crystal & functional & remark & formation energy of the neutral defect under Mo-rich conditions, with μ_Ge referenced to diamond-structure Ge [eV] & formation energy of the neutral defect under S-rich conditions, with μ_Ge referenced to diamond-structure Ge [eV] \\
\hline
Ge-for-S substitution in a freestanding 2H-phase MoS$_2$ monolayer & HSE06 & a lower bound, as the guest's own compounds aren't counted; not checked against measurements & 1.90 & 3.36 \\